Calculations on the gas-phase EI fragmentation pathway MoOCl(OH) + e⁻ → MoO(OH) + Cl⁺ + 2e⁻ with CCSD(T)//ωB97X-D3(BJ) (remark: not checked against measurements; some of this molecule's thresholds have a large triples correction) yield a thermochemical threshold energy at 0 K of 17.17 eV.
With HSE06 ΔSCF on r²SCAN geometries, we obtain for a Ga atom (neighbours O at 1.85, 1.86 and 1.86 Å; H at 1.58 Å; nearest metal Zn at 2.89 Å; 1.58 Å from the defect) at interstitial H (charge -1; as H on metal; nearest metals Ga at 1.6 Å, Zn at 2.1 Å, Zn at 3.0 Å, In at 3.2 Å and Zn at 3.3 Å) in amorphous In-Ga-Zn oxide (In:Ga:Zn = 1:1:2) (remark: not checked against measurements; a learned potential made the glass; usually not the lowest form at this charge; includes a lasting rearrangement of the glass; without the cell's charged background, about 0.2 eV higher per unit of positive charge) a core-level Ga 2p binding-energy shift (relative to its element's mean in the defect-free film) of -0.21 eV.
With r²SCAN molecular dynamics, we obtain for the recoil ejection of F from the surface of initially bare TiN(100), then modified (added F: 2.8 per nm²) (kick along the outward normal to the F atom, which has 1 F-Ti bond to the surface and is outermost, 0.71 nm² cell at 0 K) (remark: not checked against measurements; the fragment may still share charge with the slab where its flight was stopped) a threshold recoil energy of 6.21 eV and a ratio of the threshold recoil energy to the frozen-atom removal energy of 1.02.
With ωB97M-V//ωB97X-D3(BJ), we obtain for the gas-phase dissociative electron attachment e⁻ + C6F14 → CF3CF2CF2CF2CF2CF2 + F⁻ (parent molecule: perfluorohexane) (remark: not checked against measurements) a thermochemical threshold energy at 0 K of 1.98 eV.
Calculations on Rh substituting for Si at the Lomer dislocation in cubic silicon (Si) (Fd-3m) (Burgers vector 1/2⟨110⟩, line along ⟨110⟩, glide plane (001), core structure: 5/7 ring, one defect per 15.4 Å of line) with dielectric-dependent r²SCAN hybrid on r²SCAN geometries (remark: the same calculation in r2SCAN missed its lab check; the crystal between the cell's cores is strongly sheared) yield a binding energy to the dislocation (positive if they attract, Fermi level at mid-gap, charge -1 at the core and +1 in the bulk) of 0.93 eV.
With scalar-relativistic Hartree-Fock, we obtain for an isolated neutral Rh–I atom pair (lowest electronic state found, head-on collision, by centre-of-mass energy) (remark: not checked against measurements) a distance of closest approach (at 1 eV) of 2.075 Å, a distance of closest approach (at 3 eV) of 1.982 Å, a distance of closest approach (at 10 eV) of 1.765 Å, a distance of closest approach (at 30 eV) of 1.517 Å, a distance of closest approach (at 100 eV) of 1.237 Å and a distance of closest approach (at 300 eV) of 0.981 Å.
Calculations on a Ga atom (bonded to 4 O; 3.81 Å from the defect) at an O vacancy (charge 0; the missing O was bonded to 1 In and 1 Ga; nearest metals In at 1.6 Å, Ga at 1.6 Å, In at 3.2 Å, Zn at 3.6 Å and Ga at 3.8 Å) in amorphous InGaZnO4 of low density (4.75 g/cm³) with r2SCAN (remark: not checked against measurements; a learned potential made the glass; with the core hole its sign may differ) yield an initial-state Ga 1s binding-energy shift (relative to its element's mean in the defect-free film) of 0.70 eV and an initial-state Ga 1s binding-energy shift (relative to the same atom without the defect) of 0.04 eV.
With transition-state theory on HSE06-D3(BJ)//r²SCAN+rVV10, we obtain for the reaction Mo(cht)(CO)3 → Mo(cht)(CO)2* + CO (Mo(cht)(CO)3 = tricarbonyl(cycloheptatriene)molybdenum) at a full inhibitor layer of (dimethylamino)trimethylsilane (bound by SiMe3(NMe2) + H* → SiC3H9* + C2H7N; 2.8 per nm²) on a-SiO2 (4.1 OH/nm²) (1.45 nm² cell, gas at 10 Pa) (remark: not checked against measurements; a spectator ligand has slipped on or left its metal; from a constrained structure, not a true saddle; one patch of a glass that a learned potential made; the slab has a lower form; with estimated vibrations) a log10 of the net rate per site in s⁻¹, ignoring competing reactions (150 °C) of -29.8, a log10 of the net rate per site in s⁻¹, ignoring competing reactions (250 °C) of -24.4 and a log10 of the net rate per site in s⁻¹, ignoring competing reactions (350 °C) of -20.6.
With RPBE on rescaled r²SCAN geometries, we obtain for a free-standing 2.24 nm thick (110) film of W (Im-3m) (10 atomic layers) (remark: not checked against measurements) an excess energy over the bulk crystal (0 K) of 0.280 eV/atom and an excess energy per nominal surface area (0 K) of 3.10 J/m².
Calculations on polar o-HfO2 with 6.25% of the cations replaced by Ti ((111) film at -3% biaxial strain, one quasi-random Hf30Ti2O64 cell, uniform polarization reversal with the polar and spacer layers swapping roles) with HSE06 on r²SCAN+rVV10 geometries yield a calculated band gap (at the transition state) of 4.67 eV.
Calculations on the reaction Zr* + 4 F* + 2 HBr(g) → Zr vacancy + ZrF2Br2(g) + 2 HF(g) at a top Zr atom (originally bonded to 6 F) on β-ZrF4(100) surface (1.54 nm² cell) with RPBE//r²SCAN+rVV10 (remark: r2SCAN+rVV10 missed its lab check on which materials etch) yield an overall reaction energy per atom removed of 1.12 eV.
With HSE06, we obtain for the titanium interstitial in cubic indium oxide (remark: a lower state may be missing; this method missed its lab check on levels) a zero phonon line (hole capture at charge +3) of 2.06 eV, a relaxation energy (hole capture at charge +3) of 1.25 eV, a mean phonon energy (hole capture at charge +3) of 61 meV, a lower bound on the Huang Rhys factor (hole capture at charge +3) of 20.4, a classical barrier to nonradiative capture (hole capture at charge +3) of 0.13 eV and an emission peak if radiative (hole capture at charge +3) of 0.81 eV.
Calculations on an isolated neutral S–Xe atom pair (lowest electronic state found, spin-unrestricted) with scalar-relativistic r²SCAN yield a net number of unpaired spins (1.3 Å apart) of 0.00, a net number of unpaired spins (1.4 Å apart) of 0.00, a net number of unpaired spins (1.5 Å apart) of 0.00, a net number of unpaired spins (1.6 Å apart) of 0.00, a net number of unpaired spins (1.8 Å apart) of 0.00 and a net number of unpaired spins (2 Å apart) of 0.00.
With B3LYP-D4/C-PCM, we obtain for the first transition state in the aqueous cleavage of the Si-N bond of Si(OSiH3)2(NH2)-NHSiH3 (a cluster model of silicon oxynitride) by OH⁻ (3 further explicit waters, etchant at 1 mol/L, associative path; at this point: Si-O forms) a Si-N distance (bond to the leaving group) of 1.709 Å, a magnitude of the imaginary frequency of 71 cm-1, a Si-O distance (forming bond) of 2.733 Å and an angle between the forming bond and the bond to the leaving group of 76 degrees.
Calculations on an a-HfO2 surface prepared with 6.7 OH per nm² and then dosed to an uptake of 0.8 HCl per nm² (1.20 nm² cell) with r²SCAN+rVV10 (remark: a rebuilt layer, which a real surface needn't reach; from a provisional projection; one patch of a glass that a learned potential made) yield a mean H-O ICOHP (added H bonded to 1 O) of -7.79 eV and a mean H-O bond order ICOBI (added H bonded to 1 O) of 0.58.
With rev-vdW-DF2, we obtain for Mo((CH3)3CN)2(N(CH3)2) adsorbed on Mo(111) a shortest bond from adsorbate Mo to surface Mo of 2.60 Å, a shortest bond from adsorbate N to surface Mo of 2.00 Å, a longest C-C bond length within the adsorbate of 1.54 Å, a longest Mo-N bond length within the adsorbate of 2.17 Å and a longest C-N bond length within the adsorbate of 1.50 Å.
With PBE0-D3(BJ) on r²SCAN+rVV10 geometries, we obtain for the reaction Si-O + HF → Si-F + H-O of one molecule with one Si-O bond in amorphous organosilicate dielectric (SiCOH) containing one -CH3 group per silicon atom (simulated as Si22C22O33H66) (mean over 3 typical bonds) (remark: barely checked against measurements; the glass is a bond-switching model; probably about 0.2 eV too low, to judge by coupled cluster on molecules; at some sites a higher saddle may lie on the way) a transition-state energy (relative to the free gas and the empty glass) of 1.01 eV and an activation barrier (from the molecule's lowest state beside the bond) of 1.31 eV.
With r²SCAN+rVV10, we obtain for a 3-layer stack of MoS2 in AbA BcB AbA stacking (sites lettered from the bottom, anions in capitals, in an applied vertical field D/ε0, positive upward, atoms held fixed, steps are vacuum above minus below, without the applied field's own drop) (remark: not checked against measurements) an electrostatic potential step at -2 V/nm of -3079.4 mV, an electrostatic potential step at -1 V/nm of -1539.5 mV, an electrostatic potential step at -0.4 V/nm of -615.8 mV, an electrostatic potential step at 0 V/nm of 0.0 mV, an electrostatic potential step at 0.4 V/nm of 615.8 mV and an electrostatic potential step at 1 V/nm of 1539.5 mV.
Calculations on the reaction Ta((CH3)3CN)(N(CH3)2)2N* → Ta((CH3)3CN)(N(CH3)2)N* + N(CH3)2* on N-terminated ε-TaN(10-11) with harmonic transition-state theory on rev-vdW-DF2 (remark: this method missed its lab check on barriers) yield a log10 of the forward rate constant in s⁻¹ (200 °C) of 7.8, a log10 of the forward rate constant in s⁻¹ (300 °C) of 8.4, a log10 of the forward rate constant in s⁻¹ (400 °C) of 8.8 and a log10 of the backward rate constant in s⁻¹ (300 °C, per site at unit coverages) of 0.2.
Calculations on Ta on Ga's site in wurtzite GaN (P63mc) (net spin 0 μB at charge +2 and 1 μB at charge +1) with HSE06 yield a mass-weighted displacement ΔQ between the charge states (+2/+1) of 1.80 amu^½ Å and a largest displacement of an atom between the charge states (+2/+1) of 0.10 Å.
With RPBE//rev-vdW-DF2, we obtain for the Ru(10-15) surface covered with Me-amd ligands (1.69 nm² cell, Me-amd: N,N'-dimethylacetamidinate) (remark: not checked against measurements) a mean formation energy per adsorbate (4.1 per nm², against CH4(g), NH3(g) and H2(g)) of 5.90 eV.
Calculations on Cl on N's site in Si2ON2 (Cmc21) with r2SCAN yield a unpaired electrons (charge +2) of 0.0, a unpaired electrons (charge 0) of 0.0, a unpaired electrons (charge -1) of 1, a unpaired electrons (charge -2) of 0.0 and a local moment on the Cl atom (charge -1, in its PAW sphere) of 0.04 μB.
Calculations on H interstitial near the GeO2–Ge(001) interface (0.8 Å into the amorphous GeO2 from interface 1, bonded to 1 O at charge +1, bonded to 1 O at charge -1) with r2SCAN (remark: one site in one model; a metastable level in HSE06; includes a wider rearrangement of the stack; the H stays a proton, with its electrons on the stack's own atoms; the same calculation in HSE06 missed its lab check) yield a transition level above valence band of Ge (0/-1) of 0.16 eV.
Calculations on monoclinic (P21/c) ZrO2 with Al on 6.25% of the cation sites and compensating vacancies on 1.56% of the O sites (clamped to the polar phase's (001) plane at 0% biaxial strain, in its own lowest orientation, one quasi-random Zr30Al2O63 cell) with r²SCAN+rVV10 yield a mean Bader charge of Al of 2.59 e, a mean Bader charge of Zr of 2.68 e and a mean Bader charge of O of -1.36 e.
Calculations on a silicon-for-selenium substitution in cadmoselite (cadmium selenide) with r²SCAN+rVV10 with HSE06 band edges (remark: spin-orbit coupling matters here, and is left out; a charge may not be stable; an unsure finite-size correction) yield a transition level above valence band (+4/+3) of 0.21 eV and a transition level below conduction band (+4/+3) of 1.38 eV.
With r2SCAN, we obtain for an O atom (bonded to 2 In and 1 Ga at 1.82 to 2.14 Å) in amorphous In-Ga oxide (In:Ga = 1:5) (defect-free, quenched sample 1) (remark: such values missed their lab check; a learned potential made the glass) a quadrupole coupling C_Q of ¹⁷O of 3.19 MHz and a field-gradient asymmetry η of 0.73.
Calculations on Be substituting for Cu at the unstable stacking fault for 1/6[11-2] slip on (111) in cubic copper (Cu) (Fm-3m) with r2SCAN (remark: not checked against measurements) yield a segregation energy (on the site nearest the fault plane, negative if bound) of -0.018 eV and a change in the fault energy per 1% of sites (estimated for a dilute random solution) of -1.7 mJ/m².
With optB88-vdW//rev-vdW-DF2, we obtain for CHCHCHCHCHC(ads) → CHCHCH(ads) + CHCHC(ads) on Si-terminated t-MoSi2(112) (remark: not checked against measurements) a reaction energy (each species adsorbed separately) of 0.00 eV.
Calculations on an iron-for-magnesium substitution in rock-salt magnesium oxide (charge +1, 5 unpaired electrons, no free-carrier scattering, 1e20 defects/cm³) with PBEsol (partly with r²SCAN force constants) + T-matrix and Boltzmann transport (remark: the same calculation in r2SCAN missed its lab check on dopants that give free carriers; the defect's scattering is probably a little low; leaves out scattering by the defect's spin or reorientation) yield a mean phonon-defect scattering rate (2 THz) of 0.20 ns⁻¹, a mean phonon-defect scattering rate (3 THz) of 1.3 ns⁻¹, a mean phonon-defect scattering rate (4 THz) of 8.2 ns⁻¹, a mean phonon-defect scattering rate (6 THz) of 160 ns⁻¹, a mean phonon-defect scattering rate (8 THz) of 43 ns⁻¹ and a mean phonon-defect scattering rate (12 THz) of 84 ns⁻¹.
Calculations on gaseous Nb(CF3)Cl4 with PBE0-D3(BJ) yield a Nb-C distance (centre to ligand) of 2.264 Å, a shortest Nb-Cl distance (centre to ligand) of 2.248 Å, a longest Nb-Cl distance (centre to ligand) of 2.283 Å, an intrinsic atomic orbital charge on the central Nb of 1.23 e and a Bader charge on the central Nb of 2.34 e.
Calculations on the reaction Ru(acac)2(CO)2* → Ru(CH3C(O)CC(CH3)O)(acac)(CO)2* + H* on Ru/Si-terminated CsCl-type RuSi(110) (acac: acetylacetonate) with harmonic transition-state theory on rev-vdW-DF2 (remark: this method missed its lab check on barriers) yield a log10 of the forward rate constant in s⁻¹ (200 °C) of 3.2, a log10 of the forward rate constant in s⁻¹ (300 °C) of 4.8, a log10 of the forward rate constant in s⁻¹ (400 °C) of 5.8, a log10 of the backward rate constant in s⁻¹ (300 °C, per site at unit coverages) of -3.8 and a log10 of the reaction probability per collision from the gas (300 °C) of -7.6.
Calculations on an O atom (bonded to 3 In and 1 Zn; 3.27 Å from the defect) at an O vacancy (charge +2; the missing O was bonded to 3 In and 1 Zn; nearest metals Zn at 1.9 Å, In at 2.3 Å, In at 2.4 Å, In at 2.6 Å and In at 3.4 Å) in a-InGaZnO (In:Ga:Zn = 3:1:2) with LAK on r²SCAN geometries (remark: such values missed their lab check; a learned potential made the glass; includes a lasting rearrangement of the glass) yield a quadrupole coupling C_Q of ¹⁷O of 0.70 MHz.